A surface O atom (bonded to H and Hf, and to Zn of the adsorbate; 0.2 Å above the adsorbate-free surface's top heavy atom) beside the adsorbed product of the step O-ZnEt* + H2O → O-Zn(OH)* + C2H6 (earlier: ZnEt2 binds at O-H and loses Et as C2H6) on monoclinic HfO2(-111) hydroxylated to 2.3 bridged and 2.3 terminal OH groups/nm² (0.76 nm⁻² coverage) was studied in r2SCAN ΔSCF on r2SCAN+rVV10 geometries (remark: its lab check passed, but had no case like this; the product may have lower forms), where its O 1s binding energy (referenced to the vacuum level of the adsorbate-free surface, calibrated to one measured line) equals 537.42 eV, its O 1s BE shift from the substrate signal equals 2.22 eV, its O 1s XPS shift due to initial-state effects, measured from the substrate's own peak equals 1.12 eV and its final-state term of ΔEB(O 1s) relative to the substrate peak equals 1.10 eV.